DFT results

formula & symmetry & case & theory & remark & result \\
\hline
tetragonal RbZn4As3 (102) surface & P4/mmm, #123 & - & the study of adsorption in HSE06 (starting from r²SCAN's structures) & at this coverage & adsorption energy of H by HSE06 0.933 eV \\
trigonal Ca2GdO3 & P-3m1, #164 & - & DFT-HSE06 & - & density 5.65 g/cm³; energy above competing phases 109 meV/atom \\
monoclinic Ag3P11 (010) surface & Cm, #8 & - & DFT-r2SCAN & - & ionization energy 5.20 eV \\
cubic HfNb3C4 & Pm-3m, #221 & Cl in an interstitial position & DFT-r2SCAN & with one C atom pushed out of its site & volume that one added Cl atom takes up 25.4 Å³ \\
ZnInGeAs3 & I-42d & (110) surface & DFT-r2SCAN & - & ionization energy 5.08 eV \\
hexagonal Mo2Fe3Si (10-12) surface & P6_3/mmc, #194 & - & DFT-r2SCAN & - & surface energy 2.99 J/m2 \\
cubic Sr8Al12PoO24Se & P-43m, #215 & - & DFT-HSE06 & - & volume 17.9 Å³/atom \\
AgIn3As2Se2 & P-4m2 & - & DFT-HSE06 & - & calculated least direct gap 0.49 eV \\
hexagonal BaZrGe3O9 (10-10) surface & P-6c2, #188 & - & DFT-r2SCAN & may be polar & surface energy 1.28 J/m2 \\
hexagonal Hf2RuAl3 (10-10) surface & P6_3/mmc, #194 & - & DFT-r2SCAN & - & work function 3.78 eV \\
TbIrSn & P-62m & - & DFT-r2SCAN & 4f levels left out & calculated band gap 0.00 eV \\
cubic Y31MoAg32 & Im-3m, #229 & - & DFT-r2SCAN & - & density 6.93 g/cm³; energy above competing phases 37 meV/atom; cohesive energy 3.80 eV/atom; states at Fermi level 0.57 per eV per atom \\
triclinic Lu2ZrO5 & P-1, #2 & - & DFT-r2SCAN & - & shear modulus 77 GPa; Young's modulus 200 GPa \\
cubic TaRhSn (311) surface & F-43m, #216 & - & DFT-r2SCAN & may be polar & surface energy 2.15 J/m2 \\
trigonal VMoC & P3m1, #156 & Mg in an interstitial position & DFT-r2SCAN & with the framework broken & binding energy of one added Mg atom -5.73 eV \\
sanmartinite (ZnWO4) & - & - & DFT-r2SCAN & - & elongation of the equilibrium shape 1.07; flatness of the equilibrium shape 1.72; share of the equilibrium shape on its main form of face 28 %; mean surface energy of the equilibrium shape 0.693 J/m²; formation energy of a 5 nm particle -2.077 eV per atom; sphericity of the equilibrium shape 0.89 \\